With PBE0@PBE, we obtain for InGaAl2O6 (Cm) (+3% isotropic strain within the (010) plane) a calculated band gap of 4.8 eV. Calculations on Ru2Co3AgAl6 (P-3m1) with PBE yield a magnetic moment of 0.1 μB per atom. Calculations on In4AlP3As2 (R3m) (-2.4% biaxial strain in (0001), no Poisson relaxation) with PBE yield a mean distance to the nearest neighbour of 2.502 Å, a shortest distance from P to its first shell of neighbours of 2.357 Å and a longest distance from P to its first shell of neighbours of 2.549 Å. Calculations on Co4PtGe (P-6m2) with PBEsol yield a calculated band gap of 0.0 eV. With CHGNet 0.3.0 (machine-learned potential), we obtain for GeSi15 (Amm2) (+1% isotropic strain within the (010) plane) a volume of 21 Å³ per atom. Calculations on Pd2GeSi (P21) (-1.5% isotropic strain within the (100) plane) with PBEsol yield a volume of 15 Å³ per atom. With HSE06@PBE, we obtain for MgZnTe2 (Cm) a calculated band gap of 2.6 eV. With PBE, we obtain for InGaSbAs (P3m1) a lowest optical phonon at the zone centre (negative if imaginary) of 39.33 cm⁻¹. With PET-OMat-S (machine-learned potential), we obtain for Al7P2As5 (R3m) a bulk modulus of 71 GPa. Calculations on ScGa2AlN4 (P-42m) (pressure: 8 GPa) with GW (G0W0@PBE) yield a calculated band gap of 4.0 eV. With PBEsol, we obtain for Cs3RbClI3 (R-3m) (+2% isotropic strain within the (10-10) plane) a volume of 43 Å³ per atom. Calculations on MgZnW2O8 (P2) with RPBE (remark: doubtful: it includes the strain energy of another functional's geometry) yield a formation energy of -2.0 eV per atom. Calculations on Ge3Si11 (Imm2) (pressure: 3 GPa) with PBEsol yield an electron effective mass of 0.28 electron masses. With PET-OMat-S (machine-learned potential), we obtain for Au3Ge (Fm-3m) (pressure: 10 GPa) a volume of 17 Å³ per atom. With PBEsol, we obtain for CdMg3SeTe3 (Pmm2) a bulk modulus of 40 GPa. Calculations on YScAl2N4 (Pmm2) with PBEsol yield a lattice constant a of 3.058 Å, a lattice constant b of 4.542 Å, a lattice constant c of 6.141 Å, a density of 4.747 g/cm³, a mean distance to the nearest neighbour of 2.099 Å and a shortest distance from N to its first shell of neighbours of 2.020 Å.